Computed values

indium(III) phosphide, As substitutional on In, charge +1, spin 1/2, about Td symmetry, nucleus: In with 4 P at 2.56 Å, 4.97 Å from the atom with the most spin, mean of 12 alike | r2SCAN on HSE06 geometries | net spin within the atom's Voronoi cell: 0.000 electrons
hafnium orthosilicate in I4$_1$/amd, #141, Ti substitutional on Hf, charge -1, spin 1/2, about D2d symmetry, nucleus: Si with 4 O at 1.61 to 1.63 Å, 2.97 Å from the atom with the most spin, mean of 2 alike | PBEsol on HSE06 geometries | net spin within the atom's Voronoi cell: 0.000 electrons
rutile stannic oxide, complex of a Zn substitutional on Sn and a N substitutional on O, charge +2, spin 1/2, about C1 symmetry, nucleus: Sn with 6 O at 2.03 to 2.21 Å, 3.06 Å from the atom with the most spin | HSE06 | net spin within the atom's Voronoi cell: 0.009 electrons | s contribution to the site's PAW-sphere spin magnetisation: 0.005 electrons | p contribution to the site's PAW-sphere spin magnetisation: 0.005 electrons | N$_d$↑ − N$_d$↓ in the atom's PAW sphere: 0.003 electrons
hafnium zirconate in Pc, #7, Mn substitutional on Hf, polar orthorhombic phase, Hf and Zr in alternate (001) planes, charge -1, spin 2, about C1 symmetry, nucleus: Hf with 7 O at 2.04 to 2.28 Å, 3.69 Å from the atom with the most spin, mean of 2 alike | PBEsol on HSE06 geometries | net spin within the atom's Voronoi cell: 0.004 electrons
monoclinic hafnium dioxide, complex of a Lu substitutional on Hf and a La substitutional on Hf, charge -1, spin 1/2, about C1 symmetry, nucleus: Hf with 7 O at 2.03 to 2.30 Å, 3.97 Å from the atom with the most spin | HSE06 (remark: this charge is never the stable one) | net spin within the atom's Voronoi cell: 0.005 electrons | p contribution to the site's PAW-sphere spin magnetisation: 0.001 electrons | N$_d$↑ − N$_d$↓ in the atom's PAW sphere: 0.003 electrons
germanium, substitutional Mn, at the measured lattice, charge -1, spin 2, about Cs symmetry, nucleus: Ge with 4 Ge at 2.42 to 2.46 Å, 4.06 Å from the atom with the most spin, mean of 2 alike | HSE06 | net spin within the atom's Voronoi cell: 0.012 electrons | s contribution to the site's PAW-sphere spin magnetisation: 0.003 electrons | p contribution to the site's PAW-sphere spin magnetisation: 0.005 electrons
diamond cubic Si in Fd-3m, S on Si's site next to interstitial Ni, charge +1, spin 1/2, about C1 symmetry, nucleus: Si with 1 S at 2.32 Å and 3 Si at 2.34 to 2.37 Å, 4.21 Å from the atom with the most spin | DD-PBE0 on HSE06 geometries | net spin within the atom's Voronoi cell: 0.056 electrons
cubic yttrium(III) oxide in Ia-3, #206, complex of a Ge substitutional on Y and a F substitutional on O, charge -1, spin 1/2, on the Y site with 6 O at a mean 2.28 Å, about C1 symmetry, nucleus: Y with 6 O at 2.28 to 2.32 Å, 3.29 Å from the atom with the most spin | PBEsol on HSE06 geometries | net spin within the atom's Voronoi cell: 0.060 electrons
gallium(III) arsenide, complex of a Si substitutional on Ga and a N substitutional on As, charge 0, spin 1/2, about Cs symmetry, nucleus: Ga with 4 As at 2.44 to 2.51 Å, 4.3 Å from the atom with the most spin, mean of 2 alike | PBEsol on HSE06 geometries (remark: this charge is never the stable one; probably depends on the cell's size) | net spin within the atom's Voronoi cell: 0.025 electrons
diamond (carbon), substitutional S, charge +1, spin 1/2, about C3v symmetry, nucleus: C with 4 C at 1.54 to 1.56 Å, 2.83 Å from the atom with the most spin, mean of 3 alike | r2SCAN on HSE06 geometries | net spin within the atom's Voronoi cell: 0.005 electrons
alpha-Al2O3 in R-3c, F on O's site next to N on O's site, charge -1, spin 1/2, about C1 symmetry, nucleus: F with 3 Al at 1.75 to 2.10 Å, part of the defect, 2.41 Å from the atom with the most spin | HSE06 (remark: this charge is never the stable one) | net spin within the atom's Voronoi cell: 0.147 electrons | s contribution to the site's PAW-sphere spin magnetisation: 0.017 electrons | p contribution to the site's PAW-sphere spin magnetisation: 0.034 electrons
monoclinic ZrO2 in P21/c, vanadium (V, which isn't a vacancy) on Zr's site, charge -2, spin 3/2, about C1 symmetry, nucleus: Zr with 7 O at 2.03 to 2.28 Å, 3.14 Å from the atom with the most spin | r2SCAN on HSE06 geometries | net spin within the atom's Voronoi cell: 0.010 electrons
zinc-blende GaP in F-43m, Pt on Ga's site, charge +1, spin 1, about Cs symmetry, nucleus: P with 4 Ga at 2.36 Å, 5.95 Å from the atom with the most spin, mean of 2 alike | PBEsol on HSE06 geometries (remark: the ground state is unsure) | net spin within the atom's Voronoi cell: 0.029 electrons
zinc-blende SiGe in F-43m, B on Ge's site next to interstitial F, an ordered alloy, charge -1, spin 1/2, about Cs symmetry, nucleus: Si with 4 Ge at 2.35 to 2.40 Å, 2.35 Å from the atom with the most spin | HSE06 (remark: this charge is never the stable one; probably depends on the cell's size) | net spin within the atom's Voronoi cell: 0.037 electrons | s contribution to the site's PAW-sphere spin magnetisation: 0.006 electrons | p contribution to the site's PAW-sphere spin magnetisation: 0.001 electrons | N$_d$↑ − N$_d$↓ in the atom's PAW sphere: 0.004 electrons
gallium(III) nitride, complex of a Fe substitutional on Ga and an Al substitutional on Ga, charge 0, spin 5/2, about C1 symmetry, nucleus: Fe with 4 N at 1.96 to 1.97 Å, part of the defect and with the most spin | HSE06 | net spin within the atom's Voronoi cell: 4.138 electrons | s contribution to the site's PAW-sphere spin magnetisation: 0.017 electrons | p contribution to the site's PAW-sphere spin magnetisation: 0.091 electrons | N$_d$↑ − N$_d$↓ in the atom's PAW sphere: 3.937 electrons
magnesia, complex of a Ti substitutional on Mg and a N substitutional on O, charge -1, spin 1, about C2 symmetry, nucleus: Ti with 1 N at 2.08 Å and 5 O at 2.19 to 2.20 Å, part of the defect and with the most spin | DD-PBE0 on HSE06 geometries | net spin within the atom's Voronoi cell: 1.672 electrons